Computed values

crystal	symmetry	system	experiment	theory	remark	result
Ag₂CuSn	P3m1, No. 156	at 2.5 GPa	-	vdW-DF-C09	-	V/N 17.2 Å^3/atom
Hf5Ni9Si4P3	P-6	-	-	PBE	-	unit-cell edge length a 9.441 Å; unit-cell edge length c 3.678 Å
TiAsCl	P3m1, No. 156	(0001) biaxial strain, ε = +3%	-	PBE+D3(BJ)	without LO-TO splitting	ω_max(Γ) 311 cm^-1
TiWMoAl	F4̄3m, No. 216	-	-	PBE	-	unit-cell edge length a 6.316 Å; density 9.351 g/cc; avg. NN distance r_NN 2.735 Å
In2GaP2As	P-3m1	-	-	LDA	-	density of states N(E) averaged over approximately E_F ± 0.2 eV 0.461 states/eV per atom
CdMgHg₂STe₃	Amm2, No. 38	-	-	PET-OMat-S (machine-learned potential)	-	ΔH_f -0.42 eV/atom
WMoSe3Te	-	sheet, +1.5% uniaxial strain along a shortest lattice vector	-	PBE	-	E_strain 2.270 meV atom⁻¹; in-plane uniaxial stress (+ tensile, − compressive) 1.434 N/m
IrMnO₄	Cmmm, No. 65	-	-	PW91	not the ground state	magnetization M 0.36 μ_B/atom
Mn2O3	Ia-3	-	-	PBE+U	-	magnetization M 1.60 μ_B/atom
ordered Si₀.₅Ge₀.₅	P3m1, No. 156	-	Si0.5Ge0.5 (alloy, amorphous): optical gap = 1.43 eV (film, hydrogenated a-Si,Ge:H, about 50 at.% Ge, magnetron sputtered, Tauc plot)	rSCAN	-	calculated energy gap 0.71 eV
InB₂N₂P	P3m1, No. 156	-	-	SCAN	-	calculated smallest direct gap 0.631 eV
CoV₂	Fm3̄m, No. 225	-	-	r2SCAN	without LO-TO splitting	ω_max(Γ) 259 cm^-1
Mg₆SSe₅	P3m1, No. 156	-	-	LAK	doubtful: it includes the strain energy of another functional's geometry	ΔH_f -1.47 eV/atom
GaAlO3	R32	-	-	PBE	-	V/N 9.4 Å^3/atom
Fe2Ni5	R-3m	-	-	PBEsol	-	density of states N(E) averaged over approximately E_F ± 0.2 eV 1.381 states/eV per atom; spin polarization near the Fermi level -55.32 %; max. atomic spin moment m_s 2.358 μ_B
1T-PdTe₂	-	-	a = 4.037, c = 5.126 Å (Cd(OH)2 type, 293 K, X-ray powder diffraction), density = 8.29 g/cm³ (CdI2 type, polycrystal)	PBEsol	-	unit-cell edge length a 4.039 Å; unit-cell edge length c 5.074 Å; density 8.377 g/cc; avg. NN distance r_NN 2.697 Å